Crystal, Symmetry, Case, Theory, Remark, Bulk modulus K [GPa], expt.
monoclinic Ba3Sr3SnPb2Ge3, "C2, No. 5", -, SevenNet-0 (machine-learned potential), -, 30, -
tetragonal LuNiC2, "P4/nmm, No. 129", -, PBEsol, -, 196, -
cubic PtAg3, "Pm-3m, No. 221", -, MACE-MPA-0 (machine-learned potential), -, 114, -
orthorhombic FeNi2, "Pnma, No. 62", -, MACE-MPA-0 (machine-learned potential), -, 195, -
cubic Ca2AlNbO6, "Fm-3m, No. 225", -, SevenNet-l3i5 (machine-learned potential), -, 176, -
trigonal Ni2PdIn2, "P3m1, No. 156", -, HSE06, -, 116, -
rhombohedral CoAgAu5, "R3m, No. 160", -, EAM (force field), -, 159, -
V2Fe2PtNi3, I4mm, on the lattice of Mn2Fe2PtNi3, r²SCAN, doubtful: it relaxed to a cell whose proportions differ from the given one's by over 8%, 154, -
NbIrSi, Pnma, -, HSE06, -, 273, -
monoclinic Ca2AuGe2, "C2/m, No. 12", -, MACE-MPA-0 (machine-learned potential), -, 55, -
Nb3C4, Immm, -, r²SCAN, -, 265, -
tetragonal MgSc2Rh, "P4/mmm, No. 123", -, MACE-MPA-0 (machine-learned potential), -, 65, -
cubic ZrIr7, "Fm-3m, No. 225", -, GFN1-xTB (tight binding), -, 174, -
B2 uranium monoantimonide, -, -, rVV10, -, 76, "bulk modulus = 84 GPa (8-coordinate, high-pressure phase)"
monoclinic Zr2InTe4, "P2/m, No. 10", -, HSE06, -, 26, -
orthorhombic Ni2Co5Cu, "Cmmm, No. 65", -, PBEsol, -, 229, -
yttrium gallium garnet (YGG), -, -, r²SCAN, -, 176, "bulk modulus = 175 GPa (garnet, single crystal, from measured elastic constants, Brillouin scattering)"
tetragonal Zr4RhGa, "P4/mcc, No. 124", -, PET-OMat-S (machine-learned potential), -, 107, -
monoclinic PdAgF4, "C2/m, No. 12", -, r²SCAN, -, 71, -
Ag3Cd, Pm-3m, on the lattice of Ag3In, r²SCAN, -, 84, -
orthorhombic In2Ga2AlSb5, "C222_1, No. 20", -, PET-OMat-S+D3(BJ) (machine-learned potential), -, 47, -
tetragonal YMnC, "P4_2/mmc, No. 131", -, PET-OMat-S (machine-learned potential), not the ground state, 102, -
Ir7Al3, C2/m, -, MACE-MPA-0 (machine-learned potential), -, 304, -
orthorhombic K2PdS2, "Cmc2_1, No. 36", -, PBEsol, -, 36, -
Ti4C3, R-3m, -, r²SCAN, -, 184, -
hexagonal IrZn2Ge, "P6_3/mmc, No. 194", -, MACE-MPA-0 (machine-learned potential), -, 139, -
cubic MgZr3N4, "Pm-3m, No. 221", -, PBEsol, -, 247, -
Zr2Pd2InBi, I-42d, -, PET-OMAD-S (machine-learned potential), -, 112, -
orthorhombic V3In, "Cmcm, No. 63", on the lattice of V3Al, PET-OMAD-S (machine-learned potential), -, 223, -
trigonal BaHfTa2O8, "P-3m1, No. 164", -, CHGNet 0.3.0 (machine-learned potential), -, 48, -
tetragonal FrLiHgSe2, "I-4m2, No. 119", -, PET-MAD-S 1.6 (machine-learned potential), -, 25, -
Nb3Pd, Pm-3n, -, r²SCAN, -, 195, -